non-crystalline In-Ga oxide of metal composition In:Ga = 1:2, hydroxyl's O at an O vacancy holding two H (charge +2)
functional: r2SCAN
remark: such values missed their lab check; a learned potential made the glass; some sites aren't minima in HSE06; some sites include a lasting rearrangement of the glass
mean magnitude of the ¹⁷O quadrupolar coupling constant C_Q over 8 sites: 6.13 MHz
lowest absolute value of C_Q(¹⁷O) across 8 sites: 4.71 MHz
greatest magnitude of C_Q = e²qQ/h for ¹⁷O among 8 sites: 7.56 MHz
standard deviation (1σ) of the magnitude of the ¹⁷O quadrupolar coupling constant C_Q over 8 sites: 1.00 MHz

adsorbate-free (100) surface of Si0.5Ge0.5 with p(2×2)-ordered tilted dimers, C atom (bonded to 3 H and C) of intact adsorbed EtOH, coverage = 0.82/nm2
functional: PBEsol ΔSCF on r2SCAN+rVV10 geometries
remark: not checked against measurements; one random arrangement of the alloy
C 1s XPS binding-energy shift relative to C bonded to 3 H and C in ethanol vapor: -0.11 eV

bilayer of GaSe-type Ga2SSe (Se-Ga-Ga-S from the bottom) on GaSe in AbbA CbbC stacking, stacking sequence read from the bottom up, capital letters denote anions, lattice-matched by strain
functional: HSE06 on r2SCAN+rVV10 geometries
remark: not checked against measurements
VB maximum position w.r.t. the vacuum above the slab (at 0.17 of the Γ→K segment): -6.266 eV
projected weight of the highest-energy valence band state on layer 1 from the bottom: 50 %
projected weight of the highest-energy valence band state on layer 2 from the bottom: 50 %
CBM at Γ vs. vacuum (top surface): -3.699 eV
layer-resolved CBM weight (layer 1, numbered bottom to top): 22 %
layer-resolved CBM weight (layer 2, numbered bottom to top): 78 %

freestanding HfO2 membrane with (112) faces and 8 cation layers, derived from the tetragonal P42/nmc polymorph, indexed using lattice constants 3.6 × 3.6 × 5.2 Å, O-to-N exchange, 1 × (3 O out, 2 N in) per face per lateral cell of 36 Å²
functional: LDA on r2SCAN+rVV10 geometries
remark: not checked against measurements; the bare film is only metastable; it may have no barrier to the lower form; only metastable
ΔE per 3 O → 2 N substitution (vs. bare film, NH3 in, H2O out, negative if favorable): 4.249 eV